{"formula": "orthorhombic CoFeP", "sg": "Pnma", "xc": "DFT-r2SCAN", "mean linear thermal expansion at 300 K [ppm/K]": 14.5, "fully quasi harmonic thermal expansion at 300 K [ppm/K]": 17.4, "electrons part of thermal expansion [ppm/K]": 0.4, "mean Gruneisen parameter at 300 K": 2.13, "thermal pressure at 300 K [MPa/K]": 7.1, "zero point swelling [% of volume]": 0.81}
{"formula": "rhombohedral lanthanum tungsten nitride", "case": "electrons as charge carriers", "xc": "HSE06 + spin-orbit coupling", "Seebeck coefficient at 900 K (doping 1e+18 per cm³) [μV/K]": -741, "Seebeck coefficient at 900 K (doping 1e+19 per cm³) [μV/K]": -543, "Seebeck coefficient at 900 K (doping 1e+20 per cm³) [μV/K]": -345, "Seebeck coefficient at 900 K (doping 1e+21 per cm³) [μV/K]": -158}
{"formula": "tetragonal TaNdNaKO5", "sg": "P4/nmm", "case": "electrons as charge carriers", "xc": "DFT-HSE06", "Seebeck coefficient at 300 K (doping 1e+18 per cm³) [μV/K]": -486, "Seebeck coefficient at 300 K (doping 1e+19 per cm³) [μV/K]": -290, "Seebeck coefficient at 300 K (doping 1e+20 per cm³) [μV/K]": -118, "Seebeck coefficient at 300 K (doping 1e+21 per cm³) [μV/K]": -24}
{"formula": "rhombohedral BiBa3NaO6", "sg": "R-3c", "case": "at 300 K", "xc": "DFT-r2SCAN", "frequency below which heat is carried (50%) [cm-1]": 44, "frequency below which heat is carried (90%) [cm-1]": 120}